r2SCAN run on Al2Ga4InAs7 [R3m], constrained to the InGa4Al2P7 lattice finished: mean NN distance = 2.375 angstrom, mean bond length between the As site and its 4 nearest neighbours = 2.393 angstrom
r2SCAN run on IrCoRhV [Pmmm], +1.6% biaxial strain parallel to (001), zero out-of-plane strain finished: mean NN distance = 2.627 angstrom, shortest center-to-vertex distance in the Co coordination polyhedron = 2.627 angstrom, first-shell Co bond distance (max.) = 2.676 angstrom